r²SCAN gives TiNiZn3 (Pm-3m) an imaginary part of the interband dielectric function at 0.5 eV of 66, an imaginary part of the interband dielectric function at 0.75 eV of 54, an imaginary part of the interband dielectric function at 1 eV of 46, an imaginary part of the interband dielectric function at 1.25 eV of 37, an imaginary part of the interband dielectric function at 1.5 eV of 22 and an imaginary part of the interband dielectric function at 2 eV of 16.
r²SCAN+rVV10 gives CsInCl4 (I41/a) an in-plane (ab) hole effective mass of 10 mₑ and a hole effective mass along c of 43 mₑ.
r²SCAN predicts that HfRuRhGa (F-43m) has a Hf 5d orbital occupancy per atom of 2.9, an EF-referenced center of mass of the occupied Hf 5d partial DOS of -3.43 eV, a Ru 4d orbital occupancy per atom of 7.5, an EF-referenced center of mass of the occupied Ru 4d partial DOS of -2.63 eV, a Rh 4d orbital occupancy per atom of 8.3 and an EF-referenced center of mass of the occupied Rh 4d partial DOS of -3.45 eV.
r²SCAN gives TiPd8Cu2 (C2/m) an unscreened Drude plasma frequency ħω_p of 3.35 eV, a minimum unscreened plasma energy over polarizations of 3.20 eV, a lowest plasmon energy of 8.15 eV, a −ε′/ε″ (633 nm) of 0.55, a solar absorptance at zero transmittance of 31 % and a luminous transmittance T_lum for a 10 nm thin film of 17 %.
r²SCAN+rVV10 predicts that KCd2Cl5 (Cmcm) has an electron effective mass along the a axis of 0.42 mₑ, an electron effective mass along c of 0.43 mₑ and an electron effective mass along [010] of 0.59 mₑ.
r²SCAN gives ZrCuSi (I4/mmm) an imaginary part of the interband dielectric function at 3 eV of 14 and an imaginary part of the interband dielectric function at 5 eV of 9.8.
r²SCAN+rVV10 predicts that Cs2La2HfSe6 (C2/m) has a ΔE(VB1–VB2) of 0.00 eV.
r²SCAN gives HfTiMn2 (P4/mmm) a mean Hf Bader volume of 16.1 Å3, a mean Ti Bader volume of 12.2 Å3 and a mean Mn Bader volume of 18.5 Å3.
r²SCAN predicts that Nb6PdAu (Cmmm) has a DOS(EF) (with SOC) of 0.89 per eV per atom.
r²SCAN predicts that YPd15Bi4 (P4/mmm) has a L* of 83, a redness (a*) of 1, a CIELAB b* (+ yellow, − blue) of 2 and a chroma (C*ab) of 2.
r²SCAN+rVV10 predicts that C20H20O6 (P-1) has a hole effective mass at 15° from [1−11] of 6.7 mₑ, a mh* (13° from a) of 7.6 mₑ and a hole effective mass at 21° from the normal to the ac plane of 36 mₑ.
r²SCAN predicts that Nd2SnS5 (Pbam) has a single-crystal elastic constant C44 of 56.9 GPa, a single-crystal elastic constant C55 of 48.2 GPa and a single-crystal elastic constant C66 of 23.5 GPa.
HSE gives cadmium selenide (Pm-3n) a calculated band gap Eg of 1.66 eV. In the lab, CdSe (hexagonal) shows a band gap of 1.75 eV (A valence band).
r²SCAN gives Ta2WB2 (P4/mbm) a formation energy per atom of -0.73 eV per atom.
r²SCAN predicts that vanadium monoboride (Pnma) has a calculated band gap Eg of 0.00 eV. In the lab, VB (Cmcm) shows a band gap of 0 eV (metallic, no gap).
r²SCAN gives Ca5Pt2Bi (I4/mcm) a DOS(EF) (with SOC) of 0.61 per eV per atom.
r²SCAN+rVV10 gives Ba3AsAt2 (C2/m) a resistivity × MFP, worst axis of 42.6 ×10⁻¹⁶ Ω m².
r²SCAN+rVV10 predicts that CsRbCl6 (P2/m) has a Cs 5p orbital occupancy per atom of 6.0, a DOS-weighted average of E − E_VBM over occupied Cs 5p states of -6.04 eV, a Rb 4p orbital occupancy per atom of 6.0, a DOS-weighted average of E − E_VBM over occupied Rb 4p states of -8.78 eV, a Cl 3p orbital occupancy per atom of 5.3 and a DOS-weighted average of E − E_VBM over occupied Cl 3p states of -1.59 eV.
r²SCAN+rVV10 gives CaLaAu2Sb2 (P63/mmc) an ε1 at 633 nm of 6.7 and an imaginary part of the relative permittivity at 633 nm of 11.
r²SCAN gives Cu5Au2Ga (I4/mmm) a density of states at the Fermi energy of 0.28 per eV per atom.
HSE predicts that SnGe (F-43m) has a calculated band gap Eg of 0.00 eV.
r²SCAN predicts that BaPt3Au2 (P6/mmm) has a Vzz at the Ba nucleus of 7.63 ×10²¹ V/m², an EFG asymmetry parameter η at the Ba site of 0.00, a Ba quadrupolar coupling magnitude of 43.5 MHz and a highest pure quadrupole resonance frequency of barium of 21.8 MHz.
HSE gives BaIrV2O8 (P-3) a calculated smallest direct gap of 1.27 eV.
HSE gives FrLaS2 (R-3m) a calculated smallest direct gap of 3.45 eV, a calculated electronic band gap Eg with SOC included of 3.22 eV and a calculated lowest direct energy gap with spin–orbit effects of 3.35 eV.
r²SCAN predicts that Sc4C2SbSe (P-6m2) has a closest Sc–C contact distance of 2.32 Å, a closest Sc–Se contact distance of 2.74 Å and a closest Sc–Sb contact distance of 3.08 Å.
r²SCAN gives ScOsB2 (Pnma) an ε1 at 633 nm of 8.6 and an imaginary part of the relative permittivity at 633 nm of 24.
r²SCAN gives Cu3Mo2O9 (P-1) a bandgap pressure coefficient αP of -4.1 meV/GPa, a calculated band gap volume deformation potential of 0.15 eV, a calculated volume deformation potential of the minimum direct band gap of -0.14 eV, a relative change in magnetic moment per unit volumetric strain, (dM/M)/(dV/V) of 0.01 and an incompressibility K of 37.4 GPa.
r²SCAN+rVV10 shifted to the HSE06 gap predicts that CsCmTe2 (R-3m) has a calculated absorption onset relative to the band gap of 0.18 eV, a direct absorption onset at α = 10 μm⁻¹ of 2.75 eV, an absorption coefficient at 589 nm from direct transitions of 0.52 per μm and an ideal solar cell efficiency for a 0.5 μm thick absorber with direct absorption only of 17.5 %.
r²SCAN+rVV10 gives Ba2AgGaN (P21/m) a Ba 5p orbital occupancy per atom of 5.9, an EF-referenced center of mass of the occupied Ba 5p partial DOS of -13.71 eV, an Ag 4d orbital occupancy per atom of 9.8, an EF-referenced center of mass of the occupied Ag 4d partial DOS of -5.00 eV, a Ga 4s orbital occupancy per atom of 1.5 and an EF-referenced center of mass of the occupied Ga 4s partial DOS of -5.75 eV.
r²SCAN gives La3Au4Ge4 (Immm) an absorption cross section per unit volume of a small sphere in water from 400 to 700 nm of 15 μm²/μm³ and an absorption cross section per unit volume of a small sphere in water from 700 to 1350 nm of 6.0 μm²/μm³.
r²SCAN predicts that VPd2Pt5 (Pbam) has a free-carrier plasma frequency of 3.60 eV, an rms band velocity at the Fermi level of 2.81 ×10⁵ m/s, a bulk resistivity × electron mean free path of 12.5 ×10⁻¹⁶ Ω m², a lowest plasma frequency ωp of 2.93 eV, a maximum plasma frequency of 4.56 eV and a ρ0λ along the best axis of 8.83 ×10⁻¹⁶ Ω m².
r²SCAN+U+rVV10 predicts that CsPb2MnCl8 (P-1) has a separation of the two highest valence bands in the VBM spin channel of 0.09 eV.